Simulation summary

SiSn (P3m1, #156); LAK; electronic density of states near the Fermi level (within about 0.2 eV): 0.130 states/eV per atom